[r²SCAN+U] Na1 O4 V2 (C2/c): elastic shear modulus = 40 GPa, tensile modulus = 103 GPa
[DFT (r2SCAN)] AgInSeS (I212121): elastic shear modulus = 14 GPa, tensile modulus = 39 GPa
[r²SCAN+rVV10] SrC4H4O6·H2O (P21): elastic shear modulus = 18 GPa, tensile modulus = 45 GPa
[DFT (r2SCAN)] C2 Ga1 Mo5 (Immm): elastic shear modulus = 116 GPa, tensile modulus = 305 GPa
[DFT (r2SCAN)] HfCoSn (P-62m): elastic shear modulus = 79 GPa, tensile modulus = 202 GPa
[DFT (r2SCAN)] Ba3 Cd2 Li5 (P4/mbm): elastic shear modulus = 8 GPa, tensile modulus = 20 GPa
[DFT (r2SCAN)] matlockite-type neodymium oxide chloride: elastic shear modulus = 40 GPa, tensile modulus = 103 GPa
[DFT (r2SCAN)] Ca3Ag4 (R-3): elastic shear modulus = 16 GPa, tensile modulus = 42 GPa